Calculated properties

La1 Mg1 Rh1 in Pnma, #62, geometry optimized at the r²SCAN level, axis convention b < a < c by HSE06 + Boltzmann transport with a constant relaxation time (remark: the same calculation in r2SCAN missed its lab check on Hall coefficients for a constant mean free path; so anisotropic that a polycrystal's value can lie far from the mean) => ordinary weak-field Hall coefficient at 295 K (negative if electron-like) (field along a) -3.06 ×10⁻¹⁰ m³/C, ordinary weak-field Hall coefficient at 295 K (negative if electron-like) (field along b) -3.10 ×10⁻¹⁰ m³/C, ordinary weak-field Hall coefficient at 295 K (negative if electron-like) (field along c) 2.93 ×10⁻¹⁰ m³/C, ordinary weak-field Hall coefficient at 295 K (negative if electron-like) (averaged over directions) -1.08 ×10⁻¹⁰ m³/C